Crystal	Space group	Functional	Result
rhombohedral CeNa8Si6O18	#166	r2SCAN	mean atoms-in-molecules (AIM) basin volume for Na 8.6 Å³; mean atoms-in-molecules (AIM) basin volume for Ce 15.5 Å³; mean atoms-in-molecules (AIM) basin volume for Si 2.8 Å³; mean atoms-in-molecules (AIM) basin volume for O 17.7 Å³
Y2Ru2Zn2C	C2/m	r2SCAN	mean atoms-in-molecules (AIM) basin volume for Y 15.5 Å³; mean atoms-in-molecules (AIM) basin volume for Ru 19.8 Å³; mean atoms-in-molecules (AIM) basin volume for Zn 19.1 Å³; mean atoms-in-molecules (AIM) basin volume for C 12.3 Å³
rhombohedral Tl2MgC2O6	#148	r2SCAN+rVV10	mean atoms-in-molecules (AIM) basin volume for Tl 29.8 Å³; mean atoms-in-molecules (AIM) basin volume for Mg 4.6 Å³; mean atoms-in-molecules (AIM) basin volume for C 3.2 Å³; mean atoms-in-molecules (AIM) basin volume for O 14.2 Å³
C10H14O2	P21	r2SCAN+rVV10	mean atoms-in-molecules (AIM) basin volume for C 9.7 Å³; mean atoms-in-molecules (AIM) basin volume for H 6.2 Å³; mean atoms-in-molecules (AIM) basin volume for O 15.9 Å³
Gd2SbI2	P-3m1	r2SCAN+rVV10	mean atoms-in-molecules (AIM) basin volume for Gd 19.5 Å³; mean atoms-in-molecules (AIM) basin volume for Sb 40.5 Å³; mean atoms-in-molecules (AIM) basin volume for I 47.8 Å³
orthorhombic TaCr3Ag2S8	#17	r2SCAN	mean atoms-in-molecules (AIM) basin volume for Ag 20.9 Å³; mean atoms-in-molecules (AIM) basin volume for Cr 10.0 Å³; mean atoms-in-molecules (AIM) basin volume for Ta 12.4 Å³; mean atoms-in-molecules (AIM) basin volume for S 23.2 Å³
Pd6Ge2S	P-62m	r2SCAN	mean atoms-in-molecules (AIM) basin volume for Pd 15.6 Å³; mean atoms-in-molecules (AIM) basin volume for Ge 13.2 Å³; mean atoms-in-molecules (AIM) basin volume for S 14.5 Å³
monoclinic SrBa2Ge2	#15	r2SCAN	mean atoms-in-molecules (AIM) basin volume for Ba 34.8 Å³; mean atoms-in-molecules (AIM) basin volume for Sr 24.1 Å³; mean atoms-in-molecules (AIM) basin volume for Ge 46.3 Å³
rhombohedral ordered Sr0.5Ca0.5Po	#166	r2SCAN+rVV10	mean atoms-in-molecules (AIM) basin volume for Sr 21.0 Å³; mean atoms-in-molecules (AIM) basin volume for Ca 15.6 Å³; mean atoms-in-molecules (AIM) basin volume for Po 55.4 Å³
CsPO2S	P-1	r2SCAN+rVV10	mean atoms-in-molecules (AIM) basin volume for Cs 37.9 Å³; mean atoms-in-molecules (AIM) basin volume for P 4.5 Å³; mean atoms-in-molecules (AIM) basin volume for O 16.7 Å³; mean atoms-in-molecules (AIM) basin volume for S 36.7 Å³
monoclinic Mo5Bi14O36	#5	r2SCAN	mean atoms-in-molecules (AIM) basin volume for Bi 18.9 Å³; mean atoms-in-molecules (AIM) basin volume for Mo 10.0 Å³; mean atoms-in-molecules (AIM) basin volume for O 14.4 Å³
Pd5Si	Cm	r2SCAN	mean atoms-in-molecules (AIM) basin volume for Pd 15.5 Å³; mean atoms-in-molecules (AIM) basin volume for Si 10.2 Å³
orthorhombic CuLaBaTe2Se	#63	r2SCAN+rVV10	mean atoms-in-molecules (AIM) basin volume for Ba 28.0 Å³; mean atoms-in-molecules (AIM) basin volume for La 22.1 Å³; mean atoms-in-molecules (AIM) basin volume for Cu 16.7 Å³; mean atoms-in-molecules (AIM) basin volume for Te 42.4 Å³; mean atoms-in-molecules (AIM) basin volume for Se 32.5 Å³
tetragonal AlIrNiNb	#119	r2SCAN	mean atoms-in-molecules (AIM) basin volume for Nb 12.7 Å³; mean atoms-in-molecules (AIM) basin volume for Ni 13.4 Å³; mean atoms-in-molecules (AIM) basin volume for Ir 24.6 Å³; mean atoms-in-molecules (AIM) basin volume for Al 6.5 Å³
tetragonal AgHoS2	#96	r2SCAN	mean atoms-in-molecules (AIM) basin volume for Ag 20.8 Å³; mean atoms-in-molecules (AIM) basin volume for Ho 15.2 Å³; mean atoms-in-molecules (AIM) basin volume for S 26.7 Å³
LaAl5	P6/mmm	r2SCAN	mean atoms-in-molecules (AIM) basin volume for La 23.9 Å³; mean atoms-in-molecules (AIM) basin volume for Al 19.2 Å³